Computed values

Task: estimate the AM05 result for orthorhombic Sn1 Te4 Ti1(110) (Imma) (8.5 Å thick layer) (remark: doubtful: it includes the strain energy of another functional's geometry).
Answer: E_surf 0.23 J m⁻²

Task: estimate the BLYP result for monoclinic Br2 Cl1 Cs1 Ge1(010) (Cm) (12.0 Å thick layer) (remark: doubtful: it includes the strain energy of another functional's geometry).
Answer: E_surf 0.01 J m⁻²

Q: What does GGA-PBE give for the (001) surface of HfPdSi (Pnma) (11.4 Å film)?
A: The E_surf is 2.32 J m⁻².

Task: estimate the GGA-PBEsol result for trigonal Ga1 N3 Sc2(101̄0) (P3̄m1) (5.5 Å thick layer) (remark: doubtful: it includes the strain energy of another functional's geometry).
Answer: E_surf 2.27 J m⁻²

Task: estimate the WC result for zinc-blende indium antimonide(110) (F4̄3m) (9.2 Å thick layer) (remark: doubtful: it includes the strain energy of another functional's geometry).
Answer: E_surf 0.46 J m⁻²

Q: What does GGA-PBEsol give for tetragonal Co1 Si2 Ti1 Zr1(100) (I4̄m2) (7.6 Å thick layer) (remark: doubtful: it includes the strain energy of another functional's geometry)?
A: The E_surf is 2.00 J m⁻².

Task: estimate the optB88-vdW result for a (001) slab of tetragonal NaReO₄ (sodium perrhenate) (I4₁/a) (11.5 Å thick layer) (remark: doubtful: it includes the strain energy of another functional's geometry).
Answer: E_surf 0.36 J m⁻²

Task: estimate the PET-OMAD-S (machine-learned potential) result for tetragonal Cu1 W1(110) (P4/mmm) (11.2 Å thick layer).
Answer: E_surf 2.70 J m⁻²

Q: What does GGA-PBEsol give for tetragonal Al2 As3 Ga1(100) (I4̄m2) (8.0 Å thick layer)?
A: The E_surf is 0.77 J m⁻².

Q: What does GGA-PBE give for a (110) slab of tetragonal GeSe₂ (germanium diselenide) (I4̄2d) (12.9 Å thick layer)?
A: The E_surf is 0.40 J m⁻².

Q: What does GGA-PBEsol give for orthorhombic Ge1 Sc2 Se2 Te2(100) (Imm2) (8.4 Å thick layer)?
A: The E_surf is 0.32 J m⁻².

Task: estimate the GGA-PBE result for orthorhombic C2 Ir1 Y1(010) (Amm2) (11.6 Å thick layer).
Answer: E_surf 1.97 J m⁻²

Task: estimate the BLYP result for the (11-20) surface of VN (P63mc) (5.9 Å film).
Answer: E_surf 1.22 J m⁻²

Task: estimate the GGA-PBE result for C49 titanium disilicide(001) (8.9 Å thick layer) (remark: doubtful: it includes the strain energy of another functional's geometry).
Answer: E_surf 1.58 J m⁻²

Task: estimate the GGA-PBE result for rhombohedral B1 In1 N1 P1(112̄0) (R3m) (10.2 Å thick layer).
Answer: E_surf 0.80 J m⁻²

Task: estimate the GGA-PBE result for α-molybdenum disilicide(110) (I4/mmm) (6.8 Å thick layer) (remark: doubtful: it includes the strain energy of another functional's geometry).
Answer: E_surf 2.14 J m⁻²

Task: estimate the r²SCAN result for orthorhombic ordered In₀.₅Ga₀.₅S(100) (Pmn2₁) (3.8 Å thick layer).
Answer: E_surf 0.35 J m⁻²

Q: What does GGA-PBE give for delta′-LiAl₃(111) (20.9 Å thick layer)?
A: The E_surf is 0.81 J m⁻².

Q: What does GGA-PBE give for the (11-20) surface of AlB2 (P6/mmm) (9.0 Å film) (remark: doubtful: it includes the strain energy of another functional's geometry)?
A: The E_surf is 2.26 J m⁻².

Task: estimate the GGA-PBEsol result for the (010) surface of TaNbO5 (P21/m) (5.7 Å film).
Answer: E_surf 0.71 J m⁻²

Q: What does MACE-MPA-0 (machine-learned potential) give for rhombohedral As1 K4 P1 Zn1(112̄0) (R3m) (8.5 Å thick layer)?
A: The E_surf is 0.28 J m⁻².

Task: estimate the r²SCAN result for trigonal ordered Mg₀.₅Zn₀.₅Se(112̄0) (P3m1) (6.2 Å thick layer).
Answer: E_surf 0.45 J m⁻²

Q: What does PET-MAD-S 1.6 (machine-learned potential) give for trigonal Mo1 N2 V1(101̄0) (P3̄m1) (9.6 Å thick layer)?
A: The E_surf is 2.15 J m⁻².

Task: estimate the GGA-PBEsol result for zinc-blende boron arsenide(110) (6.8 Å thick layer).
Answer: E_surf 1.68 J m⁻²

Q: What does GGA-PBE give for rhombohedral ordered Mg₀.₂Cd₀.₈Se(112̄0) (R3m) (8.7 Å thick layer)?
A: The E_surf is 0.29 J m⁻².

Q: What does PET-MAD-S 1.6 (machine-learned potential) give for monoclinic Mo1 N5 Ti4(100) (C2/m) (4.3 Å thick layer)?
A: The E_surf is 3.00 J m⁻².

Q: What does GGA-PBEsol give for the (100) surface of Ti2Mo2CN3 (Imm2) (4.3 Å film)?
A: The E_surf is 2.98 J m⁻².

Q: What does r²SCAN give for a (001) slab of orthorhombic TiSe (titanium monoselenide) (Pnma) (6.2 Å thick layer) (remark: doubtful: it includes the strain energy of another functional's geometry)?
A: The E_surf is 0.91 J m⁻².

Q: What does PET-OMAD-S (machine-learned potential) give for cubic indium nitride(110) (14.1 Å thick layer)?
A: The E_surf is 1.45 J m⁻².

Task: estimate the PET-OMat-S (machine-learned potential) result for the (111) surface of Cu3Ni (Pm-3m) (6.1 Å film).
Answer: E_surf 1.62 J m⁻²

Q: What does GGA-PBE give for the (11-20) surface of MgZnO2 (P3m1) (8.2 Å film)?
A: The E_surf is 1.11 J m⁻².

Q: What does SevenNet-0 (machine-learned potential) give for D023 zirconium trialuminide(100) (10.0 Å thick layer)?
A: The E_surf is 1.52 J m⁻².